potassium sodium bromide K₃Na₂Br₅ (No. 139), lattice fixed to that of K₃In₂Br₅
functional: r²SCAN
directionally averaged hole effective mass (harmonic mean): 1.741 m₀

TaCs₂OCl₅ (No. 107)
functional: WC
directionally averaged hole effective mass (harmonic mean): 2.217 m₀

LaTaO₄ (lanthanum orthotantalate) (No. 36), +3% [100] uniaxial strain
functional: PBEsol
remark: doubtful
directionally averaged hole effective mass (harmonic mean): 2.415 m₀

magnesium lead chloride Mg₂PbCl₆ (No. 162), biaxially strained by -1.5% in the (0001) plane
functional: PBEsol
remark: doubtful
directionally averaged hole effective mass (harmonic mean): 1.379 m₀

CsBrF₆ (caesium hexafluorobromate) (No. 166), +3% [0001] uniaxial strain
functional: r²SCAN
remark: doubtful
directionally averaged hole effective mass (harmonic mean): 5.540 m₀

orthorhombic tridymite (silicon dioxide) (No. 20)
functional: HSE06
remark: doubtful
directionally averaged hole effective mass (harmonic mean): 2.154 m₀

lanthanum gold scandium oxide LaAu₂ScO₄ (No. 12)
functional: optPBE-vdW
remark: doubtful
directionally averaged hole effective mass (harmonic mean): 0.969 m₀

rubidium potassium copper phosphide RbK₂Cu₃P₂ (No. 166), +0.75% [11-20] uniaxial strain
functional: r2SCAN+rVV10
directionally averaged hole effective mass (harmonic mean): 0.748 m₀
strain energy per atom: 0.137 meV per atom
uniaxial tensile stress (negative in compression): 0.254 GPa

MgSnO2 (Pmmn)
functional: PBEsol
remark: doubtful
directionally averaged hole effective mass (harmonic mean): 0.939 m₀

Ruddlesden-Popper distrontium titanate (No. 139), biaxially strained by +1.5% in the (001) plane
functional: LDA
directionally averaged hole effective mass (harmonic mean): 1.504 m₀

KH₂PO₃S (No. 8), biaxially strained by +3% in the (001) plane
functional: LDA
directionally averaged hole effective mass (harmonic mean): 7.146 m₀

Sr2Se3 (P-1)
functional: MGGAC
remark: doubtful
directionally averaged hole effective mass (harmonic mean): 0.888 m₀

SOCl2 (P21/c), at 1 GPa
functional: HSE06+D3
remark: doubtful
directionally averaged hole effective mass (harmonic mean): 4.723 m₀

cesium silver hydride Cs₃AgH₄ (No. 44)
functional: TPSS
remark: doubtful
directionally averaged hole effective mass (harmonic mean): 1.233 m₀

InAl4P4Sb (R3m), +3% biaxial strain in the (0001) plane
functional: r²SCAN
directionally averaged hole effective mass (harmonic mean): 0.292 m₀
strain energy per atom: 20.43 meV per atom
mean biaxial stress (tension positive): 4.525 GPa

GeSnSTe (No. 160)
functional: r²SCAN
remark: doubtful
directionally averaged hole effective mass (harmonic mean): 0.376 m₀

C₂F₃N (No. 36), at p = 3 GPa
functional: HSE06+D3
remark: doubtful
directionally averaged hole effective mass (harmonic mean): 5.441 m₀

C₉H₇N₃ (No. 2)
functional: LDA
remark: doubtful
directionally averaged hole effective mass (harmonic mean): 4.495 m₀

beta-gallium monosulfide
functional: r2SCAN+D4
directionally averaged hole effective mass (harmonic mean): 0.542 m₀

potassium gold cadmium sulfide KAuCdS₂ (No. 13), -0.5% [100] uniaxial strain
functional: r²SCAN
directionally averaged hole effective mass (harmonic mean): 0.941 m₀
strain energy per atom: 0.077 meV per atom
uniaxial tensile stress (negative in compression): -0.123 GPa

Al₇PAs₂Sb₄ (No. 160), at p = 4 GPa
functional: r²SCAN
directionally averaged hole effective mass (harmonic mean): 0.301 m₀

SrAl₂O₄ (strontium monoaluminate) (No. 11)
functional: AM05
remark: doubtful
directionally averaged hole effective mass (harmonic mean): 1.037 m₀

TiSr₂O₃F₂ (No. 129)
functional: PBEsol
directionally averaged hole effective mass (harmonic mean): 1.453 m₀

Ne (neon) (No. 225)
functional: LDA+SOC
remark: doubtful
directionally averaged hole effective mass (harmonic mean): 5.612 m₀